Calculated properties

compound	symmetry	system	theory	remark	result
SrSnTeO6	No. 149	Al incorporated on the Sn sublattice (Al(Sn)), at the chemical potential limit most favorable to the defect	r2SCAN with HSE06 band edges	further charges may be stable	formation energy E_f of the defect with charge 0 for a Fermi level at the top of the valence band 1.38 eV
alpha-SrCN2	No. 62	Si incorporated on the N sublattice (Si(N)), Wyck. 4c, x/a = 0.42, y/b = 0.25, z/c = 0.32	r2SCAN with HSE06 band edges	-	E_ZPL (hole capture, initial charge -1) 2.55 eV; relaxation energy for hole capture in charge state -1 0.79 eV; mean phonon energy ħω for hole capture at q = -1 63 meV; Huang–Rhys factor S (lower bound, hole capture, q = -1) 12.6; ΔEb (classical, nonradiative hole capture, q = -1) 0.97 eV; free-to-bound emission peak (radiative hole capture, initial q = -1) 1.76 eV
Ti6ZnSb	No. 200	-	r²SCAN	-	density of states at the Fermi energy 0.94 per eV per atom; unrenormalised electronic heat capacity coefficient 17.68 mJ/(mol K²)
CaFeSn(PO4)3	No. 161	at T = 300 K	r2SCAN+U	-	lattice thermal conductivity along the a axis within a single 100 nm grain 2.0 W m-1 K-1; phonon thermal conductivity in the b direction inside one 100 nm grain 2.0 W m-1 K-1; lattice thermal conductivity along the c axis within a single 100 nm grain 1.6 W m-1 K-1